Computed values

Al3 As2 N1 (I-4m2, #119), (100) facet, d_slab = 3.8 Å / PET-OMAD-S (machine-learned potential) / surface energy 0.66 J/m²